MACE-MPA-0 (machine-learned potential) run on FeSTe (space group Pmn21) (remark: doubtful: it relaxed to a cell whose proportions differ from the given one's by over 8%) finished: Voigt–Reuss–Hill shear modulus = 51.04 GPa, Young's modulus (Voigt–Reuss–Hill average) = 125.6 GPa, ν_VRH = 0.230, longitudinal wave speed c_L in a polycrystal = 4.581 km s⁻¹, isotropic aggregate V_S = 2.711 km s⁻¹, θ_D from elastic constants = 346.5 K
PET-OMAD-S (machine-learned potential) run on In4AlAs5 (space group R3m) finished: Voigt–Reuss–Hill shear modulus = 26.04 GPa, Young's modulus (Voigt–Reuss–Hill average) = 67.47 GPa, C11 = 95.21 GPa, C12 = 36.79 GPa, C13 = 31.75 GPa, C33 = 103.2 GPa
PET-MAD-S 1.6 (machine-learned potential) run on BiTaN2S (space group P-6m2) finished: Voigt–Reuss–Hill shear modulus = 25.24 GPa, Young's modulus (Voigt–Reuss–Hill average) = 71.81 GPa, C11 = 202.7 GPa, C12 = 167.2 GPa, C13 = 116.4 GPa, C33 = 199.0 GPa
PBEsol+D3 run on indium gallium phosphide (In3GaP4) (space group P-43m) finished: Voigt–Reuss–Hill shear modulus = 35.13 GPa, Young's modulus (Voigt–Reuss–Hill average) = 91.08 GPa, ΔE_mix vs. F-43m InP and F-43m GaP = 11.54 meV/atom, ν_VRH = 0.296, H_V (empirical estimate) = 5.304 GPa, longitudinal wave speed c_L in a polycrystal = 5.069 km s⁻¹
GGA-PBEsol run on cadmium mercury telluride (CdHg3Te4) (space group P-43m) (remark: doubtful) finished: Voigt–Reuss–Hill shear modulus = 11.98 GPa, Young's modulus (Voigt–Reuss–Hill average) = 32.82 GPa, ν_VRH = 0.369, longitudinal wave speed c_L in a polycrystal = 2.801 km s⁻¹, isotropic aggregate V_S = 1.276 km s⁻¹, θ_D from elastic constants = 131.5 K
MACE-MPA-0 (machine-learned potential) run on Pb4SSe2Te (space group C2/m) finished: Voigt–Reuss–Hill shear modulus = 20.85 GPa, Young's modulus (Voigt–Reuss–Hill average) = 53.69 GPa, ν_VRH = 0.288, longitudinal wave speed c_L in a polycrystal = 3.006 km s⁻¹, isotropic aggregate V_S = 1.641 km s⁻¹, θ_D from elastic constants = 174.0 K
PET-OMat-S (machine-learned potential) run on Al2As3Ga4P3 (space group P1) finished: Voigt–Reuss–Hill shear modulus = 42.90 GPa, Young's modulus (Voigt–Reuss–Hill average) = 106.5 GPa, ω_max(Γ) of the simulation cell = 408.5 cm⁻¹, ν_VRH = 0.241, H_V (empirical estimate) = 6.478 GPa, longitudinal wave speed c_L in a polycrystal = 5.577 km s⁻¹
MACE-MPA-0 (machine-learned potential) run on TaNbCo4 intermetallic (space group P-3m1) finished: Voigt–Reuss–Hill shear modulus = 67.39 GPa, Young's modulus (Voigt–Reuss–Hill average) = 183.0 GPa, C11 = 329.4 GPa, C12 = 172.7 GPa, C13 = 160.9 GPa, C33 = 292.5 GPa
PET-MAD-S 1.6 (machine-learned potential) run on yttrium scandium nitride (YSc4N5) (space group I4/m) finished: Voigt–Reuss–Hill shear modulus = 151.4 GPa, Young's modulus (Voigt–Reuss–Hill average) = 354.3 GPa, C11 = 382.4 GPa, C12 = 77.47 GPa, C13 = 78.76 GPa, C33 = 375.3 GPa
MACE-MPA-0 (machine-learned potential) run on Au4Al5Ga3 intermetallic (space group P-43m) finished: Voigt–Reuss–Hill shear modulus = 30.76 GPa, Young's modulus (Voigt–Reuss–Hill average) = 82.94 GPa, ω_max(Γ) of the simulation cell = 285.6 cm⁻¹, ΔE_mix vs. Fm-3m AuAl2 and Fm-3m AuGa2 = 10.11 meV/atom, ν_VRH = 0.348, longitudinal wave speed c_L in a polycrystal = 3.992 km s⁻¹
MACE-MPA-0+D3(BJ) (machine-learned potential) run on Mg6SeTe5 (space group Cm) finished: Voigt–Reuss–Hill shear modulus = 12.35 GPa, Young's modulus (Voigt–Reuss–Hill average) = 33.70 GPa, ω_max(Γ) of the simulation cell = 280.1 cm⁻¹
PET-OMat-S (machine-learned potential) run on RuCoAl2 intermetallic (space group P21) finished: Voigt–Reuss–Hill shear modulus = 67.65 GPa, Young's modulus (Voigt–Reuss–Hill average) = 179.4 GPa
PET-OMat-S (machine-learned potential) run on Co3AlFe2 (space group P-3m1) finished: Voigt–Reuss–Hill shear modulus = 93.96 GPa, Young's modulus (Voigt–Reuss–Hill average) = 241.4 GPa, ω_max(Γ) of the simulation cell = 349.0 cm⁻¹, ΔE_mix vs. Pm-3m CoAl and Pm-3m CoFe = -8.048 meV/atom, ν_VRH = 0.284, longitudinal wave speed c_L in a polycrystal = 6.431 km s⁻¹
SevenNet-l3i5 (machine-learned potential) run on AsIn6P2Sb3 (space group Pmm2) finished: Voigt–Reuss–Hill shear modulus = 18.91 GPa, Young's modulus (Voigt–Reuss–Hill average) = 49.59 GPa, ω_max(Γ) of the simulation cell = 299.6 cm⁻¹, ΔE_mix vs. Pmm2 In3PAs2 and Pmm2 In3PSb2 = 3.405 meV/atom, ν_VRH = 0.311, H_V (empirical estimate) = 2.856 GPa
GGA-PBE run on ruthenium nickel silicide (RuNiSi2) (space group P21) finished: Voigt–Reuss–Hill shear modulus = 95.44 GPa, Young's modulus (Voigt–Reuss–Hill average) = 248.7 GPa, ν_VRH = 0.303, longitudinal wave speed c_L in a polycrystal = 6.807 km s⁻¹, isotropic aggregate V_S = 3.620 km s⁻¹, θ_D from elastic constants = 521.6 K
MACE-MPA-0+D3(BJ) (machine-learned potential) run on Bi5SbSe4Te5 (space group P3m1) finished: Voigt–Reuss–Hill shear modulus = 17.02 GPa, Young's modulus (Voigt–Reuss–Hill average) = 44.25 GPa, C11 = 68.94 GPa, C12 = 25.07 GPa, C13 = 27.03 GPa, C33 = 43.60 GPa
PET-OMat-S (machine-learned potential) run on Ge7Si (space group P-43m) finished: Voigt–Reuss–Hill shear modulus = 44.95 GPa, Young's modulus (Voigt–Reuss–Hill average) = 107.2 GPa, ΔH_mix from the Fd-3m end members Si and Ge = 9.868 meV/atom, ν_VRH = 0.193, H_V (empirical estimate) = 6.788 GPa, longitudinal wave speed c_L in a polycrystal = 4.983 km s⁻¹
GGA-PBE run on TaNbTe8 (space group P422) finished: Voigt–Reuss–Hill shear modulus = 20.27 GPa, Young's modulus (Voigt–Reuss–Hill average) = 50.40 GPa, ω_max(Γ) of the simulation cell = 211.4 cm⁻¹, ν_VRH = 0.243, longitudinal wave speed c_L in a polycrystal = 2.909 km s⁻¹, isotropic aggregate V_S = 1.694 km s⁻¹
PET-MAD-S 1.6 (machine-learned potential) run on Li4Mg8GaAg3 intermetallic (space group Pm-3m) finished: Voigt–Reuss–Hill shear modulus = 31.56 GPa, Young's modulus (Voigt–Reuss–Hill average) = 77.11 GPa, ω_max(Γ) of the simulation cell = 365.4 cm⁻¹, ΔE_mix vs. Fm-3m LiMg2Ag and Fm-3m LiMg2Ga = -9.727 meV/atom, ν_VRH = 0.222, longitudinal wave speed c_L in a polycrystal = 4.993 km s⁻¹
SevenNet-0 (machine-learned potential) run on Al4SiO8 (space group C2/m) finished: Voigt–Reuss–Hill shear modulus = 97.77 GPa, Young's modulus (Voigt–Reuss–Hill average) = 247.7 GPa, ν_VRH = 0.267, longitudinal wave speed c_L in a polycrystal = 9.454 km s⁻¹, isotropic aggregate V_S = 5.332 km s⁻¹, θ_D from elastic constants = 825.0 K
Stillinger-Weber (force field) run on Cd2HgSeTe2 (space group P3m1) finished: Voigt–Reuss–Hill shear modulus = 20.43 GPa, Young's modulus (Voigt–Reuss–Hill average) = 53.37 GPa, C11 = 75.29 GPa, C12 = 32.15 GPa, C13 = 29.75 GPa, C33 = 78.91 GPa
PET-OMat-S (machine-learned potential) run on scandium aluminum nitride (Sc2AlN3) (space group P21/m) finished: Voigt–Reuss–Hill shear modulus = 139.1 GPa, Young's modulus (Voigt–Reuss–Hill average) = 340.8 GPa, ω_max(Γ) of the simulation cell = 693.7 cm⁻¹
PET-MAD-S 1.6 (machine-learned potential) run on indium gallium aluminum phosphide (In2GaAl3P6) (space group P31m) finished: Voigt–Reuss–Hill shear modulus = 40.91 GPa, Young's modulus (Voigt–Reuss–Hill average) = 103.9 GPa, ω_max(Γ) of the simulation cell = 412.8 cm⁻¹, ΔE_mix vs. P3m1 InAlP2 and P3m1 GaAlP2 = -4.993 meV/atom, ν_VRH = 0.269, H_V (empirical estimate) = 6.177 GPa
GGA-PBEsol run on aluminum gallium nitride (AlGa5N6) (space group P31m) finished: Voigt–Reuss–Hill shear modulus = 108.8 GPa, Young's modulus (Voigt–Reuss–Hill average) = 274.3 GPa, ΔE_mix vs. P63mc AlN and P63mc GaN = 1.960 meV/atom, ν_VRH = 0.261, H_V (empirical estimate) = 16.43 GPa, longitudinal wave speed c_L in a polycrystal = 7.699 km s⁻¹
MACE-MPA-0 (machine-learned potential) run on LiMgZnMn3O8 (space group R3m) finished: Voigt–Reuss–Hill shear modulus = 45.71 GPa, Young's modulus (Voigt–Reuss–Hill average) = 124.0 GPa, C11 = 235.1 GPa, C12 = 137.9 GPa, C13 = 84.54 GPa, C33 = 219.9 GPa
MACE-MPA-0+D3(BJ) (machine-learned potential) run on Ag2ZnSiSO3 (space group Pc) finished: Voigt–Reuss–Hill shear modulus = 17.19 GPa, Young's modulus (Voigt–Reuss–Hill average) = 48.05 GPa, ω_max(Γ) of the simulation cell = 921.0 cm⁻¹, ν_VRH = 0.398, longitudinal wave speed c_L in a polycrystal = 4.256 km s⁻¹, isotropic aggregate V_S = 1.756 km s⁻¹
GGA-PBEsol run on rock-salt CdSe finished: Voigt–Reuss–Hill shear modulus = 32.86 GPa, Young's modulus (Voigt–Reuss–Hill average) = 85.77 GPa, C11 = 139.9 GPa, C12 = 39.98 GPa, C44 = 24.68 GPa, ν_VRH = 0.305; vs measured: CdSe (P63mc): shear modulus = 15.3 GPa, Young's modulus = 42 GPa, Poisson's ratio = 0.37
Stillinger-Weber (force field) run on Cd4S4Se3TeZn4 (space group Pm) finished: Voigt–Reuss–Hill shear modulus = 35.19 GPa, Young's modulus (Voigt–Reuss–Hill average) = 90.24 GPa, ω_max(Γ) of the simulation cell = 422.3 cm⁻¹, ΔE_mix vs. Pm Cd8S4Se3Te and Pm Zn8S4Se3Te = 16.36 meV/atom
PET-OMat-S (machine-learned potential) run on AgCuAs2Te2 (space group Pmn21) finished: Voigt–Reuss–Hill shear modulus = 14.16 GPa, Young's modulus (Voigt–Reuss–Hill average) = 38.60 GPa, ν_VRH = 0.363, longitudinal wave speed c_L in a polycrystal = 3.369 km s⁻¹, isotropic aggregate V_S = 1.562 km s⁻¹, θ_D from elastic constants = 173.6 K
EAM (force field) run on Co3Cu (space group Pm-3m) finished: Voigt–Reuss–Hill shear modulus = 61.88 GPa, Young's modulus (Voigt–Reuss–Hill average) = 165.2 GPa, ω_max(Γ) of the simulation cell = 308.7 cm⁻¹, ΔH_mix from the Fm-3m end members Co and Cu = 19.34 meV/atom, ν_VRH = 0.335, longitudinal wave speed c_L in a polycrystal = 5.313 km s⁻¹
GGA-PBE run on C8Si7Sn (space group Pm) finished: Voigt–Reuss–Hill shear modulus = 163.6 GPa, Young's modulus (Voigt–Reuss–Hill average) = 384.7 GPa, ν_VRH = 0.176, H_V (empirical estimate) = 24.70 GPa
SevenNet-0 (machine-learned potential) run on ilmenite CdSnO3 (space group R-3) finished: Voigt–Reuss–Hill shear modulus = 39.38 GPa, Young's modulus (Voigt–Reuss–Hill average) = 107.5 GPa, C11 = 229.4 GPa, C12 = 126.6 GPa, C13 = 88.92 GPa, C33 = 161.5 GPa